DFT results

PbBrCl (space group Pnma); HSEsol; calculated energy band gap: 4.3 eV
Li₂CoGe₃ (space group P6₃/mmc); a learned potential, on a structure that the potential relaxed and DFT didn't; V_MLIP (MLIP-relaxed geometry, not DFT-relaxed): 15.13 Å³ per atom; formation energy from a machine-learning potential on its own relaxed structure without DFT relaxation: -0.199 eV/atom; ΔE_MLIP vs. competing phases (MLIP-relaxed, not DFT-relaxed): 75 meV per atom
Pb₃(PO₄)₂ (space group C2); r2SCAN+rVV10; ΔH_f: -2.1 eV/atom; vs expt.: Pb3(PO4)2 (C2/c): formation enthalpy = -620.3 kcal/mol (single crystal, 298 K)
KRuO₃ (space group R-3c); r2SCAN+rVV10; density: 4.36 g/cm3; energy relative to competing phases: 19 meV per atom; cohesive energy (E_coh): 4.66 eV/atom